Calculated properties

compound; symmetry; case; method; calculated electronic band gap [eV]
Ca2SnP2; Cmc21; -; PBEsol; 0.45
Zr4TiMoN6; P3m1; -; HSE06; 0.00
tetragonal Co₄NiPtGa₆; No. 139; -; PBEsol; 0.00
monoclinic CaMo₂O₅; No. 11; -; PBEsol+DMFT; 0.00
tetragonal MnZnS₂; No. 115; -; B1WC; 2.76
monoclinic CaP₃; No. 12; constrained to the BaP₃ lattice; HSE06; 1.44
trigonal HfZrPtS₆; No. 156; (0001) biaxial strain, ε = +0.75%; mBEEF; 0.97
In3GaAs3Bi; R3m; -; LDA; 0.00